Computed values

SmLuS<sub>3</sub> in Cmcm / r²SCAN / formation energy: -2.4 eV per atom